Simulation summary

crystal & case & theory & remark & result \\
\hline
Ru(0001), with a full layer of H in fcc hollows & C atom (bonded to 2 H and 2 C; one of 2 alike) of intact adsorbed 3-hexyne, coverage 0.99 per nm² & PBEsol ΔSCF on r2SCAN+rVV10 geometries & its lab check passed, but had no case like this; at best metastable, as a reacted form is lower; a bond of the surface opens & C 1s core-electron binding energy (CEBE) from EF on a scale anchored to one measured line 284.52 eV \\
a-SiO2 with OH coverage of 4.1 nm⁻² & C atom (in C2H6Si; bonded to 3 H and Si; one of 2 alike) of the adsorbed product of the step O-H* + O-SiMe2(NMe2)* → (O)2SiMe2* + HNMe2 (earlier: SiMe2(NMe2)2 binds at O-H and loses NMe2 as HNMe2), θ = 0.69 nm⁻² & HSE06 ΔSCF on r2SCAN+rVV10 geometries & its lab check passed, but had no case like this; one small patch, and a learned potential made the glass; the surface is metastable, as it has a lower form; the product may have lower forms & C 1s core ionization energy (relative to the vacuum level of the surface with no adsorbate, calibrated using one experimental peak) 290.15 eV \\
bare (100)-oriented silicon surface with asymmetric dimers in a primitive (2×2) pattern & C atom (bonded to 2 H, C and S) of intact adsorbed BuSH, θ = 0.85 nm⁻² & HSE06 ΔSCF on r2SCAN+rVV10 geometries & its lab check passed, but had no case like this; less sure, as electrons probably drifted into a level that the hole pulls down & C 1s core ionization energy (relative to the vacuum level of the surface with no adsorbate, calibrated using one experimental peak) 290.66 eV \\
bare Mo(110) surface & C atom (in C8H10O2Ru; bonded to 2 H, C and Ru; one of 2 alike) of reacted tricarbonyl(2,3-dimethylbutadiene)ruthenium (split into C8H10O2Ru (on Mo) and CO (on Mo)), θ = 0.89 nm⁻² & r2SCAN ΔSCF on r2SCAN+rVV10 geometries & its lab check passed, but had no case like this; other products may be lower & C 1s core-electron binding energy (CEBE) from EF on a scale anchored to one measured line 283.68 eV \\
hydroxylated monoclinic HfO2 (-111) facet with 2.3 terminal OH and 2.3 μ-OH groups per nm² & C atom (in C12H30HfN3; bonded to 3 H and C; one of 6 alike) of the adsorbed product of the step O-H* + Hf(NEt2)4 → O-Hf(NEt2)3* + HNEt2, θ = 0.76 nm⁻² & r2SCAN ΔSCF on r2SCAN+rVV10 geometries & its lab check passed, but had no case like this; the product may have lower forms & C 1s core ionization energy (relative to the vacuum level of the surface with no adsorbate, calibrated using one experimental peak) 289.65 eV \\
H:Si0.5Ge0.5(100)-(2×1) with both atoms of every dimer singly H-terminated & C atom (in C5H13AlO; bonded to H, O and 2 C) of reacted AlMe2(OiPr) (inserted into a surface Ge-Si bond), θ = 0.82 nm⁻² & PBEsol ΔSCF on r2SCAN+rVV10 geometries & its lab check passed, but had no case like this; one random arrangement of the alloy; other products may be lower; less sure, as electrons probably drifted into a level that the hole pulls down & C 1s core ionization energy (relative to the vacuum level of the surface with no adsorbate, calibrated using one experimental peak) 291.75 eV \\
(111) surface of iridium with 25% of its fcc hollows occupied by oxygen in a 2×2 superstructure & C atom (in C4F5; bonded to 2 F and C, and to Ir of the surface) of reacted hexafluorobutadiene (split into F (on Ir) and C4F5 (on Ir and O)), θ = 0.98 nm⁻² & r2SCAN ΔSCF on r2SCAN+rVV10 geometries & its lab check passed, but had no case like this; other products may be lower & C 1s core-electron binding energy (CEBE) from EF on a scale anchored to one measured line 287.30 eV \\
bare amorphous InGaZnO4 & C atom (bonded to 2 C and N) of intact adsorbed aniline, coverage 0.86 per nm² & HSE06 ΔSCF on r2SCAN+rVV10 geometries & its lab check passed, but had no case like this; one small patch, and a learned potential made the glass & C 1s core ionization energy (relative to the vacuum level of the surface with no adsorbate, calibrated using one experimental peak) 292.24 eV \\
bare C54-TiSi2(001) & C atom (bonded to 2 H, C and Ga; one of 2 alike) of intact adsorbed GaEt3, coverage 0.64 per nm² & PBEsol ΔSCF on r2SCAN+rVV10 geometries & its lab check passed, but had no case like this; the thin slab distorts; the surface is metastable, as it has a lower form; at best metastable, as a reacted form is lower & C 1s core-electron binding energy (CEBE) from EF on a scale anchored to one measured line 283.91 eV \\
gaseous (1,5-cyclooctadiene)(ethylcyclopentadienyl)iridium (Ir(EtCp)(cod)) & C atom (bonded to H, 2 C and Ir; C-C 1.42 to 1.44 Å, C-Ir 2.28 Å; one of 2 alike), isolated molecule & PBEsol ΔSCF on r2SCAN+rVV10 geometries & its lab check passed, but lacked some of these elements & C 1s ionization potential (IP, relative to vacuum, aligned to one experimental line) 290.06 eV; C 1s XPS peak shift in binding energy, referenced to C with 4 bonded H neighbours in CH4 vapour -0.78 eV \\